DFT results

formula	symmetry	case	method	result
AlBa₂Zn₇	P4̄m2, no. 115	substitutional gold impurity at the zinc site (site 4 of 5), with 7.14% gold	PBEsol	average DOS within approximately ±0.4 eV of the Fermi level 0.613 states/eV per atom
AlCa₂Pt₃Si₄	C222, no. 21	substitutional palladium impurity at the platinum site (4-fold site), 1 in every 9 substituted	SevenNet-l3i5 (machine-learned potential)	substitution energy 0.40 eV